Calculated properties

formula & space group & case & functional & remark & result \\
\hline
Pt6Cu5Sb & Immm & - & PBEsol & without LO-TO splitting & highest optical phonon frequency at Γ 224 cm^-1 \\
(11-20)-oriented AgAuMgSr surface & R3m, No. 160 & 9.4 Å thick & HSE06 & - & electron work function 3.4 eV \\
FePt$_2$Ta & I4/mmm, No. 139 & - & r2SCAN & - & density of states N(E) averaged over approximately E$_F$ ± 0.4 eV 0.469 states/eV per atom; DOS spin polarization near E$_F$ -46.86 %; largest local spin magnetic moment μ$_{spin}$ 2.904 Bohr magnetons \\
Al$_2$LaY & Fm-3m, No. 225 & neutral Y-site vacancy, supercell size: 32 atoms & PBEsol & - & density of states N(E) averaged over approximately E$_F$ ± 0.4 eV 0.541 states/eV per atom \\
Mo$_3$V$_{13}$ & Amm2, No. 38 & neutral Mo-site vacancy (next to 3 Mo and 11 V), 32-atom simulation cell, Mo-rich chemical potentials & SCAN+rVV10 & doubtful: it includes the strain energy of another functional's geometry & energy of formation 3.2 eV \\
As$_5$Ga$_2$In$_4$P & P1, No. 1 & neutral In-site vacancy (site 1 of 4), 36-atom cell, chemical potentials of the pure elements & GAM & doubtful: it includes the strain energy of another functional's geometry & energy of formation 2.1 eV \\
CdO & P63mc & neutral Cd interstitial, 32-atom cell, O-rich & HSE06 & doubtful: it includes the strain energy of another functional's geometry & energy of formation 4.7 eV \\
(11-20)-oriented BaCaLi$_2$P$_2$ surface & P-3m1, No. 164 & 8.8 Å thick & r2SCAN+SOC & doubtful: it includes the strain energy of another functional's geometry & surface formation energy 0.7 J/m^2 \\